With rev-vdW-DF2, we obtain for the reaction Co(acac)3* → Co(acac)2* + acac* on Si-terminated CoSi2(111) precovered with 16.1 Si per nm² (1.49 nm² cell, acac: acetylacetonate) (remark: the barrier may be far too high, as the path may not begin at the reactant's lowest pose; DFT didn't follow the whole path) a Co-O bond length in the transition state (breaking bond) of 1.92 Å, an absolute value of the transition-state imaginary frequency, frozen slab of 82 cm^-1, a q_Bader(ads) at the TS of -0.16 e and a ΔE_ZPE‡ for the forward reaction of 0.03 eV.
With rev-vdW-DF2, we obtain for 1L InTe (GaSe type) on polar 1L Ga2Se3 (α-In2Se3 type) (√3×√3 on 2×2 cells, rotated by 30°, the polar layer strained to fit, the polar layer's dipole towards GaSe-type InTe, which lies on its fourfold side) (remark: not checked against measurements) a VB edge position relative to E_vac on the upper side of -4.925 eV and an energy of the conduction band bottom with the top-side vacuum level set to zero of -4.268 eV.
With r2SCAN, we obtain for an O atom (bonded to 2 In and 2 Ga; 3.68 Å from the defect) at an O vacancy holding two H (charge +2; as one H on metal and a hydroxyl; the missing O was bonded to 1 In and 2 Ga; nearest metals Ga at 1.9 Å, In at 2.2 Å, Ga at 2.5 Å, Ga at 2.8 Å and Ga at 3.6 Å) in amorphous In-Ga oxide (In:Ga = 1:2) (remark: not checked against measurements; a learned potential made the glass; without the cell's charged background, about 0.2 eV higher per unit of positive charge; with the core hole its sign may differ) an O 1s binding energy shift in the initial-state approximation, relative to the O mean in the pristine film of 0.33 eV and an initial-state O 1s core-level binding energy shift relative to the same atom in the defect-free structure of 0.37 eV.
With HISS, we obtain for an O vacancy with added NH near the interface of amorphous SiO2 on amorphous InGaZnO4 (model 2) (0.5 Å into the amorphous InGaZnO4 from interface 1) (remark: one site in one model; includes a wider rearrangement of the stack; a lower structure may be missing; the passivant doesn't stay bonded at the defect; an unsure charge correction; not checked against measurements) an energy released on binding a free NH radical with the Fermi level at the top of the amorphous InGaZnO4 valence band of 8.86 eV.
With HSE06 on r2SCAN geometries, we obtain for a Ga atom (neighbours O at 1.84, 1.86 and 1.89 Å; H at 1.53 Å; nearest metal Zn at 2.85 Å; 1.53 Å from the defect) at an O vacancy with one H 3.9 Å away (charge -1; as H on metal; the missing O was bonded to 2 In and 1 Ga; the metals nearest to the vacant site are In at 1.6 Å, In at 2.0 Å, In at 2.9 Å, In at 3.5 Å and Ga at 3.5 Å) in amorphous InGaZnO4 with a low mass density of 5.24 g cm⁻³ (remark: such values missed their lab check; a learned potential made the glass; metals trap two of the electrons, and in HSE06 such forms are almost never as stable as charge +1) a ⁷¹Ga QCC (C_Q) of -27.5 MHz and an EFG tensor asymmetry of 0.10.
With PBEsol, we obtain for the band of the antisymmetric N-C stretch of CH3 bonded to N (mixed with the rock of CH3 bonded to N; 2 modes per cell) at the reacting site after the step O-SiMe3* + SiH(NMe2)3 → O-SiH(NMe2)2* + SiMe3(NMe2) (earlier: SiMe3(NMe2) binds at O-H and loses NMe2 as HNMe2) on α-cristobalite SiO2(101) surface with 4.9 single silanol groups per nm² (1.6 nm² supercell) (remark: the product may have lower forms) an average length of the stretching bonds of 1.454 Å.
Calculations on a Ga atom (bonded to 3 O at 1.92 to 1.99 Å and 1 Hf at 3.13 Å; 1.5 Å from the defect's centre; 0.5 Å into the amorphous InGaZn4O7 from the interface) at an O vacancy (charge 0; 0.6 Å into the amorphous InGaZn4O7 from the interface) in a stack of amorphous HfO2 on amorphous InGaZn4O7 with PBEsol ΔSCF on HSE06 geometries (remark: atoms' shifts narrowly missed their lab check; one small model of the interface) yield a Ga 2p binding energy shift with respect to the same atom without the defect of -0.65 eV, an initial-state part of the defect-induced Ga 2p BE shift (same atom, with vs. without the defect) of 0.03 eV and a final-state contribution to the Ga 2p core-level shift relative to the same atom without the defect of -0.68 eV.
Calculations on an O atom (bonded to 4 In at 2.10 to 2.55 Å) in amorphous In-Ga-Zn oxide (In:Ga:Zn = 5:1:3) (defect-free, quenched sample 5) with HSE06 on r2SCAN geometries (remark: such values missed their lab check; a learned potential made the glass) yield an oxygen-17 quadrupolar coupling C_Q of 4.14 MHz.
Calculations on Sc on the Hf site next to Zr on the Hf site in monoclinic HfO2 (charge +1, spin 1, about C1 symmetry, nucleus: O with 3 Hf at 2.04 to 2.20 Å, 4.03 Å from the atom with the most spin) with r2SCAN on HSE06 geometries (remark: in a test radical the isotropic part was over 25% off the all-electron value) yield an isotropic hyperfine parameter a for ¹⁷O of -11.8 MHz and a ¹⁷O dipolar hyperfine coupling T (A∥ = a_iso + 2T) of -9.94 MHz.
With r2SCAN ΔSCF on r2SCAN+rVV10 geometries, we obtain for a surface Cu atom (bonded to 9 Cu, and to C of the adsorbate; 0.1 Å above the adsorbate-free surface's top heavy atom; one of 3 alike) beside the adsorbed product of the step AlMe3 → AlMe2* + Me* on clean Cu(111) (at a coverage of 1.14/nm²) (remark: its lab check passed, but had no case like this; the product may have lower forms) a Cu 2p3/2 core-level binding energy relative to E_F (calibrated against one experimental peak) of 932.62 eV, a Cu 2p3/2 binding energy shift relative to the substrate peak of -0.18 eV, a Cu 2p3/2 XPS shift due to initial-state effects, measured from the substrate's own peak of -0.19 eV and a core-hole screening contribution to the Cu 2p3/2 BE shift relative to the substrate signal of 0.01 eV.
With PBEsol ΔSCF on r2SCAN geometries, we obtain for Be on the B site next to O on the N site in h-BN (P6_3/mmc, #194) (at the measured lattice, charge 0, atom: Be with 2 N at 1.53 Å and 1 O at 1.58 Å, part of the defect) (remark: such values missed their lab check, which had only other elements) a Be 1s core-level shift with respect to Be_B in the -1 charge state of 2.40 eV.
Calculations on the reaction MoOCl3* → MoCl3* + O* on Si-terminated Mo5Si3(110) with harmonic transition-state theory on rev-vdW-DF2 (remark: this method missed its lab check on barriers; the barrier may be far too high, as the path may not begin at the reactant's lowest pose) yield a log10 of the reverse reaction rate per site in s⁻¹ at unit coverages and 300 °C of -3.6 and a log10 γ at 300 °C, γ = reaction probability per gas-surface collision of 0.0.
With r2SCAN ΔSCF on HSE06 geometries, we obtain for an Al atom (bonded to 5 O at 1.85 to 1.93 Å; 2.3 Å from the defect's centre; 0.7 Å into the amorphous Al2O3 from the interface) at an O vacancy (charge 0; 0.4 Å into the amorphous Al2O3 from the interface) in a stack of amorphous Al2O3 on amorphous In3GaZn2O8 (remark: atoms' shifts narrowly missed their lab check; one small model of the interface; the frozen core made Al's shifts 12% off in test molecules) an E_B − ⟨E_B⟩ for Al 2p (average taken inside the amorphous Al2O3 without the defect) of 0.49 eV.
Calculations on an Ar interstitial defect in YAG (Y3Al5O12) (Ia-3d, #230) with r2SCAN (remark: the guest may have taken a host atom's site) yield a minimum Ar–Al interatomic distance in charge state +2 of 2.50 Å.
Calculations on the dissociation of adsorbed CHNH into adsorbed HCN and H on the Al/Ru-terminated RuAl(110) surface with r2SCAN+rVV10//rev-vdW-DF2 (remark: not checked against measurements; the slab's lower magnetic state isn't used) yield a reaction energy E_rxn, non-interacting separate adsorbates of -0.47 eV.
With optB88-vdW//rev-vdW-DF2, we obtain for NH3* + Br* → NH2* + HBr* over the Mo/Si-terminated (110) face of tetragonal MoSi2 (remark: the same calculation in rev-vdW-DF2 missed its lab check) an activation energy relative to the separately adsorbed reactants of 1.68 eV.